{"formula": "YIn3N4", "sg": "Pm-3m", "case": "neutral V_Y defect, 32-atom supercell, referenced to the pure elements", "xc": "LAK", "remark": "doubtful: it includes the strain energy of another functional's geometry", "defect formation enthalpy ΔHf [eV]": 9.70}
{"formula": "Ti8C3N2", "sg": "C2/m", "case": "(110) surface, 10.2 Å film", "xc": "GAM", "D(E) averaged from about 0.2 eV below to about 0.2 eV above EF [states/eV per atom]": 0.830}
{"formula": "3R-copper aluminum oxide", "case": "Ir_Al defect, 1 of 7 replaced", "xc": "GGA-PBEsol", "substitution energy [eV]": 6.75}
{"formula": "ZrWMo2S8", "sg": "P-6m2", "xc": "mBEEF", "remark": "doubtful: the cell's symmetry or starting geometry may have kept it from a lower structure", "D(E) averaged from about 0.4 eV below to about 0.4 eV above EF [states/eV per atom]": 0.135}
{"formula": "Ta3Sn", "sg": "Pm-3n", "case": "Cd_Sn defect, 1 of 8 replaced", "xc": "HSE", "D(E) averaged from about 0.4 eV below to about 0.4 eV above EF [states/eV per atom]": 0.796}
{"formula": "Mg5CdS6(010) surface", "sg": "C2/m", "case": "5.5 Å slab", "xc": "HSE", "calculated bandgap [eV]": 1.20}
{"formula": "manganese selenide (MnSe)", "sg": "I-4m2", "case": "neutral Se_i defect, supercell size: 32 atoms, chemical potential limit: Se-rich", "xc": "r²SCAN", "defect formation enthalpy ΔHf [eV]": 2.22}
{"formula": "CoRuP2", "sg": "P21/m", "xc": "MACE-MPA-0 (machine-learned potential)", "remark": "without LO-TO splitting", "highest optical phonon frequency at Γ [cm-1]": 409}
{"formula": "BaCaNi2Si2", "sg": "P4mm", "xc": "rev-vdW-DF2", "D(E) averaged from about 0.4 eV below to about 0.4 eV above EF [states/eV per atom]": 0.707}
{"formula": "SrMgCu10", "sg": "Pmmm", "case": "neutral Cu vacancy (site 5 of 5), 24-atom cell", "xc": "r²SCAN", "D(E) averaged from about 0.4 eV below to about 0.4 eV above EF [states/eV per atom]": 0.321}
{"formula": "MgTi2Ga2(100) surface", "sg": "P4/mbm", "case": "3.5 Å slab", "xc": "r2SCAN-L", "calculated bandgap [eV]": 0.00}
{"formula": "scandium(III) selenide (Sc2Se3)", "sg": "R-3c", "xc": "HSE", "crystal density [g/cm³]": 4.473, "⟨dNN⟩ [Å]": 2.683, "lattice parameter a [Å]": 6.752, "c [Å]": 18.44, "average distance between Se and its 4 nearest neighbours [Å]": 2.706, "experiment": "Sc2Se3 (Sc2S3 type, orthorhombic, Fddd): density 4.55 g/cm³ (298 K)"}